Calculated properties

Task: estimate the LDA result for AuSb (space group #225).
Answer: density of electronic states g(E) within roughly 0.4 eV on either side of the Fermi level 0.481 states/eV per atom